Formula  Case  Functional  Remark  Result
TiSi2O6 (amorphous)  one Xe atom, at one cell's bottleneck, in a ring of 3 Ti, 6 Si and 9 O atoms, centred 1.66 Å from the nearest atom of the undisturbed glass, closest contact Xe to Ti 2.81 Å  r²SCAN+rVV10  not checked against measurements; a learned potential made the glass  E_a for permeation (highest transition state on the easiest route through the glass vs. the free gas) 2.25 eV; diffusion barrier (highest point on the lowest-barrier path through the glass, relative to the lowest-energy site) 2.50 eV; ZPVE contribution to the permeation energy barrier 0.01 eV
amorphous As2Se3  one NO molecule, at one cell's bottleneck, centred 1.89 Å from the nearest atom of the undisturbed glass, closest contact N to As 2.17 Å  rev-vdW-DF2 on r²SCAN+rVV10 geometries  not checked against measurements; a learned potential made the glass; the search can miss sites where the gas takes an electron or reacts; what the saddle joins is unconfirmed; the gas is partly an ion, which semilocal DFT favours  E_a for permeation (highest transition state on the easiest route through the glass vs. the free gas) 0.38 eV; diffusion barrier (highest point on the lowest-barrier path through the glass, relative to the lowest-energy site) 0.80 eV